Compound & Space group & System & Method & Remark & Result & experiment \\
\hline
ScGaAu₂O₆ & P2/m & - & DFT (PBEsol) & doubtful & average ε_∞ 6.929; n_∞ (orientational average) 2.632 & - \\
ScAgSeTe & R-3m & P = 1 GPa & DFT (PBEsol) & doubtful & average ε_∞ 13.95; n_∞ (orientational average) 3.735 & - \\
cubic spinel Zn₂GeO₄ & - & - & DFT (PBEsol) & - & average ε_∞ 4.679; n_∞ (orientational average) 2.163; optical anisotropy Δn (n_e − n_o) 0.000 & Zn2GeO4 (R-3): refractive index = 1.802 (at 589 nm, greatest principal value) \\
Mg4ZrSnO8 & P2/m & - & DFT (PBEsol) & - & average ε_∞ 3.761; n_∞ (orientational average) 1.939 & - \\
NaLa₂TaS₆ & P2₁/c & - & r²SCAN+D3(BJ)-ATM & - & average ε_∞ 7.435; n_∞ (orientational average) 2.727 & - \\
Sc2ZnGeN4 & I-4 & +1.6% biaxial strain in the (110) plane & r²SCAN+D3(BJ)-ATM & - & average ε_∞ 6.101; n_∞ (orientational average) 2.470 & - \\
LiAgAl₂S₄ & I-42m & - & DFT (PBEsol) & - & average ε_∞ 5.221; n_∞ (orientational average) 2.285; optical anisotropy Δn (n_e − n_o) 0.043 & - \\
Be₂HF₃ & C2 & - & DFT (PBEsol) & - & average ε_∞ 1.892; n_∞ (orientational average) 1.375 & - \\
Al₂SnSe & I-42d & - & DFT-LDA & doubtful & average ε_∞ 13.94; n_∞ (orientational average) 3.734 & - \\
Zn₅Se₄Te & Imm2 & - & r2SCAN meta-GGA & - & average ε_∞ 6.748; n_∞ (orientational average) 2.598 & - \\
B₆Sb₅P & P31m & +4.5% shear, axes [11-20] and [0001] & r²SCAN+D3(BJ)-ATM & doubtful & average ε_∞ 10.56; n_∞ (orientational average) 3.249 & - \\
MgCdZnSe₃ & P1 & - & DFT (PBEsol) & - & average ε_∞ 6.443; n_∞ (orientational average) 2.538 & - \\
InSbO3 & Pna21 & - & DFT (PBEsol) & - & average ε_∞ 4.304; n_∞ (orientational average) 2.075 & - \\
CsRbO₂ & C222₁ & - & DFT (PBEsol) & - & average ε_∞ 3.127; n_∞ (orientational average) 1.768 & - \\
AgSc₂BiSe₂ & I-4m2 & - & r2SCAN meta-GGA & - & average ε_∞ 7.520; n_∞ (orientational average) 2.742 & - \\
BaSiTeO₆ & P-6c2 & - & DFT-LDA & - & average ε_∞ 3.396; n_∞ (orientational average) 1.843; optical anisotropy Δn (n_e − n_o) -0.100 & - \\
CsKLi2Te2 & P4mm & - & r2SCAN meta-GGA & - & average ε_∞ 4.132; n_∞ (orientational average) 2.033; optical anisotropy Δn (n_e − n_o) -0.073 & - \\
Mg₂Sb₂SeS₃I₂ & Cm & - & DFT (PBEsol) & - & average ε_∞ 9.162; n_∞ (orientational average) 3.027 & - \\
BeCdSi₂P₄ & I-4 & - & r²SCAN+D3(BJ) & - & average ε_∞ 9.392; n_∞ (orientational average) 3.065 & - \\
Rb₂TeS₂F₄ & C2/m & - & DFT (PBEsol) & - & average ε_∞ 2.955; n_∞ (orientational average) 1.719 & - \\
Ga₇P₄As₃ & R3m & constrained to the Al₇P₄As₃ lattice & DFT (PBEsol) & doubtful & average ε_∞ 12.01; n_∞ (orientational average) 3.466 & - \\
NbCoSi & F-43m & uniaxially strained by +4.5% along [111] & DFT (PBEsol) & doubtful & average ε_∞ 23.16; lattice thermal conductivity (κ_xx + κ_yy + κ_zz)/3 at 300 K 30.06 W/m-K; lattice thermal conductivity κ_⊥ (normal to c) at 300 K 30.85 W/m-K; c-axis phonon thermal conductivity κ_ph at T = 300 K 28.50 W/m-K; mean κ_lat of the monoisotopic crystal at T = 300 K 30.21 W/m-K; n_∞ (orientational average) 4.812 & - \\
SrSn₃O₄ & P-62c & - & AK13 & - & average ε_∞ 5.242; n_∞ (orientational average) 2.290 & - \\
CsI3 & R-3m & - & DFT (PBEsol) & - & average ε_∞ 4.655; n_∞ (orientational average) 2.158 & - \\
Cs₆H₄IBr & C2/m & - & r2SCAN meta-GGA & - & average ε_∞ 2.755; n_∞ (orientational average) 1.660 & - \\
MgTiO₃ & Pnma & constrained to the MgSiO₃ lattice & SOGGA & - & average ε_∞ 6.071; n_∞ (orientational average) 2.464 & unstrained MgTiO3 (geikielite (hexagonal), R-3): refractive index = 2.19 (mean index) \\
KLiMgTe₂ & Cm & - & DFT (PBEsol) & - & average ε_∞ 4.942; n_∞ (orientational average) 2.223 & - \\
MgLiAgTiSe4 & I-4 & - & r2SCAN meta-GGA & - & average ε_∞ 6.153; n_∞ (orientational average) 2.481 & - \\
In3GaS4Te2 & P1 & - & DFT (PBEsol) & doubtful & average ε_∞ 7.356; n_∞ (orientational average) 2.712 & - \\
SnHg2TeSSe & P21 & - & DFT (PBEsol) & doubtful & average ε_∞ 10.94; n_∞ (orientational average) 3.307 & - \\
Sr2CaMgO4 & I-4m2 & - & DFT (PBEsol) & - & average ε_∞ 3.845; n_∞ (orientational average) 1.961; optical anisotropy Δn (n_e − n_o) -0.021 & - \\
SrCuTeF & P4/nmm & uniaxially strained by -2.4% along [100] & r2SCAN meta-GGA & - & average ε_∞ 6.013; n_∞ (orientational average) 2.452 & - \\